Simulation summary

| compound | space group | functional | result |
|---|---|---|---|
| MoMn₃N | Pm3̄m | r2SCAN | average QTAIM charge of Mo -0.15 e; average QTAIM charge of Mn 0.57 e; average QTAIM charge of N -1.58 e |
| LaYF₆ | P4₂/m | r2SCAN | D_calc 4.87 g/cm^3 |
| Ba₄Se₂BrCl | P2/m | r2SCAN+rVV10 | electric field gradient V_zz at Br -2.00 ×10²¹ V/m²; η_Q(Br) 0.28; magnitude of C_Q(Br) 15.0 MHz; highest ν_NQR(Br) 7.58 MHz; electric field gradient V_zz at Cl -0.65 ×10²¹ V/m²; η_Q(Cl) 0.35 |
| La5BiSb4 | Immm | r2SCAN+rVV10 | absorptive part of the interband relative permittivity at 0.5 eV 6.2; absorptive part of the interband relative permittivity at 0.75 eV 12; absorptive part of the interband relative permittivity at 1 eV 11; absorptive part of the interband relative permittivity at 1.25 eV 12; absorptive part of the interband relative permittivity at 1.5 eV 11; absorptive part of the interband relative permittivity at 2 eV 9.2 |
| Hf4IrCu | Cmmm | r2SCAN | formation enthalpy -0.46 eV per atom |
| TiNiP2 | P4/nmm | r2SCAN | average QTAIM charge of Ti 1.51 e; average QTAIM charge of Ni 0.03 e; average QTAIM charge of P -0.77 e |
| BaAg₂InTe₄ | I4̄2m | r2SCAN+rVV10 | reflectivity at 450 nm 32 %; reflectivity at 550 nm 31 %; reflectivity at 633 nm 30 %; reflectivity at 650 nm 30 % |
| PuAmO₃ | Pnma | r2SCAN | NN Pu–O separation 2.25 Å; NN Am–O separation 2.38 Å |